Calculations on a neutral germanium self-interstitial in Hf3Ge (space group #1) (32-atom supercell, Ge-rich conditions) with PET-MAD-S 1.6 (machine-learned potential) yield an energy of formation of 1.29 eV.
Calculations on a neutral tellurium vacancy in KScSeTe (space group #160) (supercell size: 28 atoms, reference: pure elements) with SevenNet-l3i5 (machine-learned potential) yield an energy of formation of 2.07 eV.
With r2SCAN+SOC, we obtain for a neutral Sr vacancy in SrPd3Au2 (space group P6/mmm) (36-atom cell, from the pure elements) (remark: doubtful: it includes the strain energy of another functional's geometry) an energy of formation of 4.75 eV.
Calculations on neutral oxygen in an interstitial position in HfZr6N7 (space group #12) (supercell size: 28 atoms, reference: pure elements) with HSE06 (remark: doubtful: it includes the strain energy of another functional's geometry) yield an energy of formation of -0.59 eV.
Calculations on a neutral aluminum vacancy (next to 5 Cu and 3 Ru) in RuCu8Al3 (space group #156) (supercell size: 48 atoms, reference: pure elements) with PET-OMat-S (machine-learned potential) yield an energy of formation of 2.17 eV.
With HSE06, we obtain for a neutral magnesium vacancy in MgCoB (space group #129) (supercell size: 24 atoms, reference: pure elements) (remark: doubtful: it includes the strain energy of another functional's geometry) an energy of formation of 1.90 eV.
Calculations on a neutral scandium vacancy (3-fold site) in Sc3C2 (space group #164) (35-atom supercell, C-rich conditions) with LDA (remark: doubtful: it includes the strain energy of another functional's geometry) yield an energy of formation of 4.14 eV.
With PBEsol, we obtain for a neutral silver vacancy (site 1 of 6) in Ag6Al5 (space group #8) (33-atom supercell, Al-rich conditions) an energy of formation of 0.61 eV.
Calculations on a neutral La interstitial in LaNiGe (space group P4/nmm) (24-atom cell, from the pure elements) with MS-B86bl (remark: doubtful: it includes the strain energy of another functional's geometry) yield an energy of formation of 2.22 eV.
Calculations on a neutral Zr vacancy (site 1 of 2) in Zr2TiGeO8 (space group P1) (36-atom cell, from the pure elements) with r2SCAN yield an energy of formation of 15.86 eV.
With SevenNet-l3i5 (machine-learned potential), we obtain for a neutral Se-on-Te antisite (next to 2 Mg and 2 Zn) in MgZn3SeTe3 (space group Cm) (32-atom cell, from the pure elements) an energy of formation of -0.57 eV.
Calculations on a neutral titanium vacancy in K2Ag2TiSe4 (space group #21) (supercell size: 36 atoms, reference: pure elements) with LDA (remark: doubtful: it includes the strain energy of another functional's geometry) yield an energy of formation of 6.80 eV.
With PBEsol, we obtain for a neutral mercury-on-iridium antisite in Ir2HgO6 (space group #162) (supercell size: 27 atoms, reference: pure elements) (remark: doubtful) an energy of formation of 3.16 eV.
Calculations on a neutral carbon vacancy (next to 3 Al and 3 Ta) in Al4Ta2C5 (space group #12) (supercell size: 33 atoms, reference: pure elements) with mBEEF (remark: doubtful: it includes the strain energy of another functional's geometry) yield an energy of formation of 1.12 eV.
With HSE06, we obtain for a neutral Al-on-As antisite (next to 1 Al and 3 B) in GaAl2BAs4 (space group R3m) (32-atom cell, from the pure elements) (remark: doubtful: it includes the strain energy of another functional's geometry) an energy of formation of 1.96 eV.
Calculations on a neutral chlorine-on-zirconium antisite in a sheet of ZrCl (36-atom supercell, Zr-rich conditions) with PBEsol yield an energy of formation of 3.07 eV.